Computed values

compound	theory	remark	result
CoSi2(111) deposited on BeO(11-20)	r²SCAN+rVV10 with HSE06 band edges	this method failed a lab check: a barrier's change between two metals on one substrate	n-type barrier height 4.65 eV; p-type barrier height 4.94 eV
AuGa2 deposited on GaSb(110)	r²SCAN with HSE06 band edges	this method failed a lab check: a barrier's change between two contacts on one III–V crystal; this method failed a lab check: a barrier's change between two nitrides or other such compounds on Si or Ge	n-type barrier height 0.411 eV; p-type barrier height 0.126 eV
TbMg(100) deposited on BeS(110)	r²SCAN+rVV10 with HSE06 band edges	this method failed a lab check: a barrier's change between two metals on one substrate; 4f levels left out	n-type barrier height 0.927 eV; p-type barrier height 3.15 eV
RuO2(110)/1L-MoTe2 contact	r²SCAN+rVV10 with HSE06 band edges	this method failed a lab check: a barrier's change between two contacts, against spectra	n-type barrier height 1.06 eV; p-type barrier height 0.314 eV
Cd(0001)/1L-InSe contact	r²SCAN+rVV10 with HSE06 band edges	this method failed a lab check: a barrier's change between two contacts, against spectra	n-type barrier height 0.0419 eV; p-type barrier height 2.37 eV
Pnma NiSi(001) on P-4m2 InGaP2(100) [zincblende (110)]	r²SCAN+rVV10 with HSE06 band edges	this method failed a lab check: a barrier's change between two metals on one substrate	n-type barrier height 1.10 eV; p-type barrier height 0.682 eV
AuGa2 deposited on CdTe(110)	r²SCAN with HSE06 band edges	this method failed a lab check: a barrier's change between two contacts on one III–V crystal; this method failed a lab check: a barrier's change between two nitrides or other such compounds on Si or Ge	n-type barrier height 0.369 eV; p-type barrier height 0.874 eV
Rh(100) deposited on LiF(100)	r²SCAN+rVV10 with HSE06 band edges	this method failed a lab check: a barrier's change between two metals on one substrate	n-type barrier height 5.81 eV; p-type barrier height 6.03 eV
Ag(111) deposited on Ba2HfS4(001)	r²SCAN+rVV10 with HSE06 band edges	this method failed a lab check: a barrier's change between two metals on one substrate	n-type barrier height -0.273 eV; p-type barrier height 1.90 eV
Ir(100) deposited on CaHCl(001), fit 2	r²SCAN+rVV10 with HSE06 band edges	this method failed a lab check: a barrier's change between two metals on one substrate	n-type barrier height 2.26 eV; p-type barrier height 2.67 eV
Lu deposited on AlGaSb2(001)	r²SCAN with HSE06 band edges	this method failed a lab check: a barrier's change between two contacts on one III–V crystal; this method failed a lab check: a barrier's change between two nitrides or other such compounds on Si or Ge	n-type barrier height 0.176 eV; p-type barrier height 0.672 eV
Pt2Si deposited on AlGaAs2(001)	r²SCAN with HSE06 band edges	this method failed a lab check: a barrier's change between two contacts on one III–V crystal; this method failed a lab check: a barrier's change between two nitrides or other such compounds on Si or Ge	n-type barrier height 1.34 eV; p-type barrier height 0.397 eV
V3Si deposited on Ge(001)	r²SCAN with HSE06 band edges	-	n-type barrier height 0.641 eV; p-type barrier height 0.0121 eV
Mo3Si deposited on Ge(111)	r²SCAN with HSE06 band edges	-	n-type barrier height 0.671 eV; p-type barrier height -0.0181 eV
NbB2 deposited on GaAs(110)	r²SCAN with HSE06 band edges	this method failed a lab check: a barrier's change between two contacts on one III–V crystal; this method failed a lab check: a barrier's change between two nitrides or other such compounds on Si or Ge	n-type barrier height 0.347 eV; p-type barrier height 0.879 eV
NiAl(110) bonded to CaO(110) (rock salt type)	r²SCAN+rVV10 with HSE06 band edges	-	n-type barrier height 1.82 eV
Fm-3m ScB12(110) on Fm-3m MgO(100)	r²SCAN+rVV10 with HSE06 band edges	this method failed a lab check: a barrier's change between two metals on one substrate	n-type barrier height 1.65 eV; p-type barrier height 5.04 eV
Pb(110) deposited on SrN6(011)	r²SCAN+rVV10 with HSE06 band edges	this method failed a lab check: a barrier's change between two metals on one substrate	n-type barrier height 1.43 eV; p-type barrier height 3.48 eV
Pt(100) deposited on KNbO3(100), fit 2	r²SCAN+rVV10 with HSE06 band edges	this method failed a lab check: a barrier's change between two metals on one substrate	n-type barrier height 0.442 eV; p-type barrier height 2.85 eV
cubic TaN(100) deposited on ScN(100)	r²SCAN+rVV10 with HSE06 band edges	this method failed a lab check: a barrier's change between two metals on one substrate	n-type barrier height -0.209 eV; p-type barrier height 1.13 eV
TiTe2(0001) deposited on LiI(111)	r²SCAN+rVV10 with HSE06 band edges	this method failed a lab check: a barrier's change between two metals on one substrate	n-type barrier height 4.24 eV; p-type barrier height 0.720 eV
CuAl2(101) deposited on RbCl(100)	r²SCAN+rVV10 with HSE06 band edges	this method failed a lab check: a barrier's change between two metals on one substrate	n-type barrier height 2.60 eV; p-type barrier height 3.69 eV
Fm-3m Au(100) on I4/mmm SnF4(001)	r²SCAN+rVV10 with HSE06 band edges	this method failed a lab check: a barrier's change between two metals on one substrate	n-type barrier height 0.0428 eV; p-type barrier height 5.50 eV
Ti(0001) deposited on Rb2PbCl6(111)	r²SCAN+rVV10 with HSE06 band edges	this method failed a lab check: a barrier's change between two metals on one substrate	n-type barrier height -0.618 eV; p-type barrier height 2.90 eV